Calculated properties

a free-standing (101) film of 3 cation layers cut from tetragonal (P42/nmc) Hf0.5Zr0.5O2, indexed on a 3.6 × 3.6 × 5.2 Å cell, Hf and Zr in alternate planes, with 4 × (O replaced by 2 F) on each face per 45 Å² cell
functional: HSE06 on r2SCAN+rVV10 geometries
remark: not checked against measurements; the bare film is only metastable; it may have no barrier to the lower form; only metastable
ΔE_rxn per O exchanged for 2 F (clean-slab reference, HF consumed, H2O formed, negative if favored): -1.253 eV
IP − IP_bare (each from the bulk valence band edge and averaged over both faces): 3.03 eV